When hydrogen in an interstitial position (H_{i}) in SrAs [P-62m] (in the growth that favours it most) is calculated with r²SCAN+rVV10 with HSE06 band edges (remark: further charges may be stable), the ΔEf(q = +1) with the Fermi energy at the VBM is 0.95 eV and the ΔEf(q = -1) with the Fermi energy at the VBM is 0.95 eV. When selenium substituting for oxygen (Se_{O}) in IGZO [R3m] (site 3a at 0 0 0.36) is calculated with r²SCAN with HSE06 band edges (remark: further charges may be stable), the number of unpaired electrons (q = +4) is 0.00, the number of unpaired electrons (q = +2) is 0.00, the number of unpaired electrons (q = +1) is 1 and the number of unpaired electrons (q = 0) is 0.00. When tin substituting for gallium (Sn_{Ga}) in Ba4Ga2O7 [P2_1/c] (site 4e at 0.07 0.07 0.2) is calculated with r²SCAN with HSE06 band edges (remark: further charges may be stable), the no-phonon line energy for hole trapping by the defect in charge state -1 is 3.14 eV, the lattice relaxation energy for hole capture by the -1 charge state is 1.20 eV, the average phonon energy for hole capture in charge state -1 is 44 meV, the lower-bound estimate of the Huang–Rhys parameter S for hole trapping in charge state -1 is 27.3, the ΔEb (classical, nonradiative hole capture, q = -1) is 0.78 eV and the luminescence peak if a centre of charge -1 captures a hole radiatively is 1.94 eV. When the (001) surface of NiIr [I41/amd] (ending in NiIr over NiIr) is calculated with r2SCAN meta-GGA, the WF is 5.38 eV. We ran HSE06 hybrid DFT on fluorine substituting for sulfur (F_{S}) in 2H-tungsten(IV) sulfide and found that its (0/+1) CTL above the VBM is 0.66 eV, its (0/+1) CTL below the CBM is 0.93 eV, its (-1/0) CTL above the VBM is 1.39 eV and its (-1/0) CTL below the CBM is 0.19 eV. We ran r2SCAN meta-GGA on β-moly disilicide(10-10) surface (outermost layer a half layer of Mo, subsurface 2 Si) and found that its change in distance of the outermost Mo atoms from the slab midplane on relaxation is -0.24 Å. We ran r2SCAN meta-GGA on the (10-14) surface of LiHF2 [R-3m] (ending in F over LiH, from the bulk band edges) and found that its electron affinity (EA) is 0.76 eV. We ran r²SCAN with HSE06 band edges on Ge vacancy in Sn7GeO16 [Immm] (in the growth that favours it most) and found that its ΔEf(q = -4) with the Fermi energy at the VBM is 17.16 eV. We ran r2SCAN meta-GGA on As migration by the interstitial mechanism in C [Fd-3m] (diamond-cubic, charge -1) (remark: The program warned of excitonic_instability at the lowest form or on the highest hop, so an electronic state may not be the lowest; At the highest saddle the closed shell isn't the lowest electronic state; If the spin changes on the way, to 2 unpaired electrons, the barrier in r2SCAN could be as low as 7.31 eV; If the spin changes on the way, to 2 unpaired electrons, the barrier in HSE06 could be as low as 7.57 eV) and found that its energy barrier for three-dimensional migration is 8.02 eV. When V9S8 [P1] is calculated with r2SCAN meta-GGA, the magnetic moment is 0.00 Bohr magnetons per atom. We ran r2SCAN meta-GGA on CrRh2Te4(100) surface [C2/m] (outermost layer a half layer of Cr, subsurface 2 Te) and found that its surface energy σ is 0.50 J/m². We ran r²SCAN with HSE06 band edges on potassium substituting for barium (K_{Ba}) in BaAg2MgV2O8 [P-3] (remark: further charges may be stable) and found that its (-1/0) CTL above the VBM is 0.89 eV and its (-1/0) CTL below the CBM is 3.53 eV. When a vanadium vacancy defect (Va_{V}) in SrSnV2O8 [C2/c] is calculated with r²SCAN with HSE06 band edges, the (-1/0) CTL above the VBM is 2.92 eV, the (-1/0) CTL below the CBM is 1.94 eV, the (-2/-1) CTL above the VBM is 3.54 eV, the (-2/-1) CTL below the CBM is 1.32 eV, the (-5/-4) CTL above the VBM is 3.78 eV and the (-5/-4) CTL below the CBM is 1.08 eV. When Th3In5(001) surface [Cmcm] (outermost layer ThIn3, subsurface In) is calculated with r2SCAN meta-GGA, the WF is 3.82 eV. We ran HSE06 hybrid DFT on CuV3O8(001) surface [P-1] (outermost layer O, subsurface O and V, from the bulk band edges) and found that its electron affinity (EA) is 6.20 eV. When LiTbO2(100) surface [Pnma] (outermost layer O, subsurface Li) is calculated with r2SCAN meta-GGA (remark: 4f levels left out), the energy of filled surface states above the top of the valence band is 0.46 eV, the bulk CBM minus lowest unoccupied surface-state energy is 0.89 eV and the direction-averaged surface stress (tensile positive) is -1.4 N/m.